Computed values

Crystal & System & Method & Remark & Result \\
\hline
gaseous MnCl(CO) & name: carbonylchloromanganese & G0W0@ωB97X-D3(BJ)//ωB97X-D3(BJ) & not checked against measurements & binding energy of the occupied level numbered 1 from the HOMO, degenerate sets counted once 7.4 eV; binding energy of the occupied level numbered 2 from the HOMO, degenerate sets counted once 10.3 eV; binding energy of the occupied level numbered 3 from the HOMO, degenerate sets counted once 10.5 eV; binding energy of the occupied level numbered 4 from the HOMO, degenerate sets counted once 10.6 eV; binding energy of the occupied level numbered 5 from the HOMO, degenerate sets counted once 11.2 eV; binding energy of the occupied level numbered 6 from the HOMO, degenerate sets counted once 11.2 eV \\
gaseous TaO2F & name: fluorodioxotantalum & G0W0@ωB97X-D3(BJ)//ωB97X-D3(BJ) & not checked against measurements & binding energy of the occupied level numbered 1 from the HOMO, degenerate sets counted once 10.9 eV; binding energy of the occupied level numbered 2 from the HOMO, degenerate sets counted once 11.9 eV; binding energy of the occupied level numbered 3 from the HOMO, degenerate sets counted once 12.1 eV; binding energy of the occupied level numbered 4 from the HOMO, degenerate sets counted once 12.5 eV; binding energy of the occupied level numbered 5 from the HOMO, degenerate sets counted once 13.0 eV; binding energy of the occupied level numbered 6 from the HOMO, degenerate sets counted once 13.5 eV \\
gaseous BEt & name: ethylboron & G0W0@ωB97X-D3(BJ)//ωB97X-D3(BJ) & - & binding energy of the occupied level numbered 1 from the HOMO, degenerate sets counted once 8.7 eV; binding energy of the occupied level numbered 2 from the HOMO, degenerate sets counted once 13.6 eV; binding energy of the occupied level numbered 3 from the HOMO, degenerate sets counted once 14.1 eV; binding energy of the occupied level numbered 4 from the HOMO, degenerate sets counted once 16.2 eV; binding energy of the occupied level numbered 5 from the HOMO, degenerate sets counted once 16.2 eV \\
gaseous In(iPr-fmd)2 & name: bis(N,N'-diisopropylformamidinato)indium & G0W0@ωB97X-D3(BJ)//ωB97X-D3(BJ) & not checked against measurements & binding energy of the occupied level numbered 1 from the HOMO, degenerate sets counted once 6.5 eV; binding energy of the occupied level numbered 2 from the HOMO, degenerate sets counted once 7.6 eV; binding energy of the occupied level numbered 3 from the HOMO, degenerate sets counted once 9.5 eV; binding energy of the occupied level numbered 4 from the HOMO, degenerate sets counted once 9.6 eV; binding energy of the occupied level numbered 5 from the HOMO, degenerate sets counted once 9.8 eV; binding energy of the occupied level numbered 6 from the HOMO, degenerate sets counted once 10.2 eV \\